Computed values

## Pd₅SnSi (space group P4/mmm, #123)
DFT-PBEsol results
phonon-limited resistivity at 300 K: 12.4 μΩ cm

## Pd₂B (space group Pnnm, #58)
DFT-PBEsol results
phonon-limited resistivity at 300 K: 10.9 μΩ cm

## ZrNbAlC (space group P-6m2, #187)
DFT-PBEsol results
phonon-limited resistivity at 300 K: 37.3 μΩ cm

## β-ZrSi
DFT-PBEsol results
phonon-limited resistivity at 300 K: 12.4 μΩ cm
experimental value: ZrSi (B27, Pnma): resistivity = 49.4 μΩ cm